DFT results

[HSE06 hybrid DFT] ordered In0.75Ga0.25P0.25Sb0.75 [Pm], applied [001]–[010] shear of +3%: E_strain = 2.687 meV/atom, shear stress = 0.883 GPa
[DFT (PBEsol)] LiO [P42/mnm], uniaxial [100] strain of +0.8%: E_strain = -0.003 meV/atom, uniaxial tensile stress (negative in compression) = -0.019 GPa
[PET-OMAD-S (machine-learned potential)] WN2 [P-6m2], (10-10) plane strained biaxially by +2.4%: E_strain = 25.83 meV/atom, avg. in-plane stress (+ = tension) = 17.71 GPa
[rMS-RPBEl] ordered Mg0.5Cd0.25Zn0.25O [P-4m2], (001) plane strained biaxially by +3%: E_strain = 4.954 meV/atom, avg. in-plane stress (+ = tension) = 1.907 GPa
[SevenNet-l3i5+D3(BJ) (machine-learned potential)] chalcopyrite MgSiAs2 [I-42d], +3% biaxial strain in the (001) plane, other dimensions held: E_strain = 18.21 meV/atom, avg. in-plane stress (+ = tension) = 3.966 GPa
[PET-OMat-S (machine-learned potential)] cristobalite-type PNO [I212121], [100] axis strained by +1.6%, remaining dimensions unchanged: E_strain = 1.252 meV/atom, uniaxial tensile stress (negative in compression) = 1.930 GPa
[PBEsol+D3(BJ)] Ba2Sr2P2O [I4/mmm], (001) plane strained biaxially by +2%: E_strain = 8.168 meV/atom, avg. in-plane stress (+ = tension) = 2.427 GPa
[r2SCAN meta-GGA] Cu2CdSnTe4 [I-42m], uniaxial [001] strain of -0.8%: E_strain = 0.228 meV/atom, uniaxial tensile stress (negative in compression) = -0.294 GPa
[r2SCAN meta-GGA] InAu2Sb [R-3m], uniaxial [1-100] strain of +2.4% (remark: doubtful): E_strain = 1.474 meV/atom
[r2SCAN meta-GGA] zincblende MgSe [F-43m], (001) plane strained biaxially by +1.5%: E_strain = 1.655 meV/atom, avg. in-plane stress (+ = tension) = 0.659 GPa
[SevenNet-l3i5 (machine-learned potential)] L12 CrNi3, uniaxial [001] strain of -2%: E_strain = 2.122 meV/atom, uniaxial tensile stress (negative in compression) = -3.020 GPa
[DFT (PBEsol)] tetragonal PbTiO3, (110) plane strained biaxially by +3%: E_strain = 12.45 meV/atom, avg. in-plane stress (+ = tension) = 5.095 GPa
[MACE-MPA-0 (machine-learned potential)] Mg3Zn4O7 [R3m], (0001) plane strained biaxially by +2%: E_strain = 7.166 meV/atom, avg. in-plane stress (+ = tension) = 4.529 GPa
[r2SCAN+D3(BJ)] BaYF5 [P4/mmm], (001) plane strained biaxially by -1.5%: E_strain = 4.189 meV/atom, avg. in-plane stress (+ = tension) = -3.286 GPa
[BEEF-vdW] Tl2Pb2S3 [C2/m], (001) plane strained biaxially by -2%: E_strain = 4.752 meV/atom, avg. in-plane stress (+ = tension) = -1.188 GPa
[rVV10] SnSeTe [P-3m1], (0001) plane strained biaxially by -3% (remark: doubtful): E_strain = 2.252 meV/atom